Computed values

| crystal | space group | functional | bulk modulus [GPa] |
|---|---|---|---|
| Ca2BiAlO6 | P2_1/c, #14 | r2SCAN+rVV10 | 164 |
| Mg2Ni9O13 | Cm, #8 | r2SCAN | 192 |
| PbV2O7 | Pa-3, #205 | r2SCAN | 51 |
| (As4S5)(S8)3 | P1, #1 | r2SCAN+D4 | 8 |